DFT results

According to RPBE//r²SCAN+rVV10, the reaction Ru(EtCp)2 → Ru(EtCp)* + EtCp* (Ru(EtCp)2 = bis(ethylcyclopentadienyl)ruthenium) on (0001) face of ruthenium with atomic oxygen adsorbed in one of every four hcp hollows (2×2 periodicity) (lateral cell area: 1.01 nm²) (remark: r2SCAN+rVV10 missed its lab check on barriers; a structure isn't fully relaxed; crowded by its periodic images; the saddle may be that of another motion) has an activation barrier from the adsorbed state of 2.49 eV.
According to rev-vdW-DF2//r²SCAN+rVV10, the etch step (*O)2SiCl2 + HF(g) → (*O)SiCl2F + *OH (HF breaking the Si-O back bond; once the site has reacted with 1 HCl) on hydroxylated (101) face of α-cristobalite (SiO2) bearing 4.9 Q³ silanols per nm² (periodic slab with a lateral area of 1.63 nm²) (remark: r2SCAN+rVV10 missed its lab check on barriers) has an activation energy from the adsorbed state of 1.56 eV, a transition state energy E_TS referenced to the free reactants of 0.98 eV and a reverse activation energy of 0.96 eV.
According to r²SCAN+rVV10, the etch step HCl(g) → Cl (on 3 Cu) + H (on 3 Cu) (HCl breaking its H-Cl bond) on (111)-oriented copper with a clean surface (lateral cell area of 0.88 nm²) (remark: not checked against measurements) has an activation energy from the adsorbed state of 0.14 eV, an apparent activation barrier relative to the separated reactants of -0.10 eV, a reverse activation energy of 1.55 eV and a highest overall barrier between any state and a later state on the energy profile of 0.14 eV.
According to r²SCAN+rVV10, the reaction O-H* + AlMe2(OiPr) → O-AlMe2* + iPrOH (AlMe2(OiPr) = isopropoxodimethylaluminium) on amorphous Al2O3 with 7.2×10¹⁴ OH/cm² (lateral cell area: 1.11 nm²) (remark: this method missed its lab check on barriers; an unconfirmed saddle; includes a surface proton's move; one patch of a glass that a learned potential made; the slab has a lower form) has an activation barrier from the adsorbed state of 0.25 eV.